{"compound": "Sr2SbBr", "space_group": "No. 141", "method": "HSE06", "average volume per atom [Å3/atom]": 36.8}
{"compound": "SrPbNb2O8", "space_group": "No. 12", "method": "r2SCAN", "remark": "without LO-TO splitting", "top zone-centre optical mode [1/cm]": 895}
{"compound": "HfWN2", "space_group": "P-6m2", "method": "r2SCAN", "cell length a [angstrom]": 3.634, "length of lattice vector c [angstrom]": 4.389, "D_calc [g/cm³]": 12.91, "mean nearest-neighbour (NN) spacing [angstrom]": 2.098, "W–neighbour distance averaged over the 5 closest atoms [angstrom]": 2.137}
{"compound": "Li2MgCdAs2", "space_group": "No. 115", "method": "r2SCAN", "calculated band gap [eV]": 1.33}
{"compound": "BiSbGeO5", "space_group": "Cm", "method": "r2SCAN0", "calculated minimum direct energy gap [eV]": 4.872}
{"compound": "tetragonal barium metaplumbate", "space_group": "No. 140", "system": "-2% biaxial strain in the (100) plane", "method": "r2SCAN", "E_strained − E_unstrained [meV/atom]": 8.939, "mean in-plane stress σ∥ (positive = tensile) [GPa]": -4.730}
{"compound": "LuGaTe3", "space_group": "No. 36", "method": "vdW-DF-cx", "remark": "doubtful: it includes the strain energy of another functional's geometry", "enthalpy of formation [eV atom⁻¹]": -0.75}
{"compound": "Hg3STeSe", "space_group": "No. 9", "method": "r2SCAN", "enthalpy of formation [eV atom⁻¹]": -0.22}